Calculated properties

When the W$_{Ti}$ defect in tetragonal Sn$_{2}$TiO$_{4}$ (#135) (1 in every 4 substituted) is calculated with optB88-vdW (remark: doubtful), the total magnetic moment per cell is 0.000 μ_B. We ran r²SCAN on the Cr$_{Nb}$ defect in pyrochlore calcium pyroniobate (1 in every 8 substituted) and found that its total magnetic moment per cell is 1 μ_B. We ran r2SCAN+D3(BJ) on a Sb_{S} center in cesium iridium sulfide CsIrS2 (P63/mmc) (on 1 of 16 sublattice sites) (remark: doubtful: the moment doesn't fit the electron count, so bands are partly filled on this k-mesh) and found that its total magnetic moment per cell is 0.778 μ_B and its maximum local spin moment is 0.108 μ_B. When the V$_{Zn}$ (q = 0) defect in monoclinic Sr$_{2}$MnZnO$_{2}$S$_{2}$ (#8) (supercell size: 32 atoms) is calculated with AK13, the total magnetic moment per cell is 0.000 μ_B and the maximum local spin moment is 4.346 μ_B.